Computed values

BLYP predicts that monoclinic SrSi<sub>4</sub>O<sub>9</sub> [C2, no. 5] has an electron effective mass of 0.61 mₑ. SCAN+rVV10 predicts that tetragonal Al<sub>4</sub>SnSb<sub>2</sub>Se [I-42m, no. 121] (on the lattice of Ga4SnSb2Se) (remark: doubtful) has an electron effective mass of 0.18 mₑ. HSE06+D3 gives rhombohedral TiSHCl [R3m, no. 160] an electron effective mass of 1.66 mₑ. r2SCAN meta-GGA predicts that Ga7AlN8 [Cm] (at 6 GPa) has an electron effective mass of 0.21 mₑ. MS2 gives Pb2InNbO6 [Fm-3m] an electron effective mass of 0.27 mₑ. r2SCAN+D3(BJ) predicts that triclinic C<sub>12</sub>H<sub>12</sub>Cl<sub>4</sub>N<sub>2</sub>Pd [P-1, no. 2] has an electron effective mass of 1.02 mₑ. TASK gives monoclinic B<sub>4</sub>SbAsP<sub>2</sub> [Pm, no. 6] (+1.5% shear strain between [010] and [001]) an electron effective mass of 0.29 mₑ. r2SCAN+D3(BJ) gives monoclinic C<sub>12</sub>H<sub>12</sub>S<sub>4</sub> [P2<sub>1</sub>/c, no. 14] (at 8 GPa) (remark: doubtful: two programs disagree under rVV10) an electron effective mass of 3.78 mₑ. r2SCAN meta-GGA gives monoclinic MgGaSiN<sub>3</sub> [Cc, no. 9] (+1% biaxial strain in the (001) plane) an electron effective mass of 0.31 mₑ. DFT-LDA gives bromoform (CHBr3) [P63] an electron effective mass of 1.03 mₑ. r2SCAN+D4 predicts that C8H10N14O4 [P-1] (+2% biaxial strain in the (001) plane, other dimensions held) (remark: doubtful) has an electron effective mass of 4.40 mₑ. r2SCAN meta-GGA gives PtN2 [Pa-3] (+0.8% biaxial strain in the (001) plane) an electron effective mass of 0.53 mₑ. r2SCAN meta-GGA predicts that dolomite CaMgC2O6 [R-3] (+1.6% uniaxial strain along [11-20], other dimensions held) (remark: doubtful: two programs disagree under PBEsol) has an electron effective mass of 1.61 mₑ. r2SCAN+D3(BJ) gives CTe2 [Pbcn] (at 1 GPa) an electron effective mass of 0.54 mₑ. mBEEF predicts that GeF4 [C2/c] has an electron effective mass of 0.76 mₑ. rMS-RPBEl predicts that NaAgBaMnV2O8 [P3m1] has an electron effective mass of 0.80 mₑ. GLLB-SC gives hexagonal ordered Si<sub>0.5</sub>Ge<sub>0.5</sub> [P-6m2, no. 187] (-0.75% biaxial strain in the (10-10) plane) an electron effective mass of 0.32 mₑ. HSE06 hybrid DFT gives chalcopyrite AgGaS<sub>2</sub> [I-42d, no. 122] (-0.8% biaxial strain in the (100) plane) an electron effective mass of 0.19 mₑ. BEEF-vdW predicts that triclinic Ag<sub>2</sub>CuPO<sub>4</sub> [P1, no. 1] (+1.6% uniaxial strain along [001]) has an electron effective mass of 0.91 mₑ. TASK gives Na2LiSbSe4 [I-4] an electron effective mass of 0.99 mₑ. WC gives monoclinic HgTl<sub>2</sub>PbBr<sub>4</sub> [C2/m, no. 12] (-1% biaxial strain in the (100) plane) an electron effective mass of 0.30 mₑ. r2SCAN meta-GGA gives rhombohedral Na<sub>8</sub>SF<sub>6</sub> [R-3, no. 148] an electron effective mass of 0.51 mₑ. OFR2 predicts that C6H2Br2N2O [P212121] (at 2 GPa) has an electron effective mass of 3.57 mₑ. HSE06 hybrid DFT predicts that tetragonal ordered Cs<sub>0.5</sub>Na<sub>0.5</sub>Br [P4/nmm, no. 129] has an electron effective mass of 0.37 mₑ. HSE06+D3 gives tetragonal CCl<sub>4</sub> [I-42m, no. 121] an electron effective mass of 1.92 mₑ. HSE06 hybrid DFT gives orthorhombic Pb<sub>3</sub>O<sub>4</sub> [Pbam, no. 55] an electron effective mass of 0.47 mₑ. SG4 predicts that orthorhombic SrSn<sub>3</sub>Ti<sub>4</sub>O<sub>12</sub> [Amm2, no. 38] (-1% uniaxial strain along [010]) (remark: doubtful) has an electron effective mass of 1.25 mₑ. WC predicts that monoclinic Sr<sub>2</sub>BiSbO<sub>4</sub>BrCl [Pm, no. 6] (at 2 GPa) has an electron effective mass of 0.80 mₑ. GGA-PBEsol predicts that rhombohedral ScIn<sub>2</sub>Al<sub>2</sub>Sb<sub>5</sub> [R3m, no. 160] (remark: doubtful: the gap is so narrow that the bands may be inverted) has an electron effective mass of 3.87 mₑ. PBEsol+D3(BJ) gives monoclinic C<sub>4</sub>H<sub>12</sub>CuN<sub>2</sub>O<sub>4</sub> [P2<sub>1</sub>/c, no. 14] (at 2 GPa) an electron effective mass of 3.98 mₑ. DFT-LDA gives TiMo2S8 [P-3m1] (remark: doubtful: the gap is so narrow that the bands may be inverted) an electron effective mass of 1.66 mₑ. r2SCAN+D3(BJ) predicts that β-acetonitrile (C<sub>2</sub>H<sub>3</sub>N) (at 3 GPa) has an electron effective mass of 0.97 mₑ.